Computed values

| formula | symmetry | system | functional | result |
|---|---|---|---|---|
| Cl1 Ni1 O3 Sr2 | - | (100)-oriented film, around 8 angstroms thick, outermost nickel swapped out for cobalt | LDA | computed band-gap energy 0.00 eV |
| Al1 C1 Cr1 Ti1(11$\bar{2}$0) | No. 187 | 4.4 Å slab | PBEsol | work function Φ 3.72 eV |